[PBEsol on HSE06 geometries] Al2O3/Ge(001), mean line of the regular Ge atoms inside the Ge in a stack (remark: one small model of the interface): standard deviation of the initial-state Ge 2p core-level shift across atoms = 0.06 eV
[PBEsol on HSE06 geometries] GeO2/Ge(110), mean line of the regular Ge atoms inside the amorphous GeO2 in a stack (remark: one small model of the interface): standard deviation of the initial-state Ge 2p core-level shift across atoms = 0.07 eV
[PBEsol on HSE06 geometries] pseudomorphic Ge on Si(001), mean line of the regular Ge atoms inside the Ge in a stack (remark: one small model of the interface): standard deviation of the initial-state Ge 2p core-level shift across atoms = 0.00 eV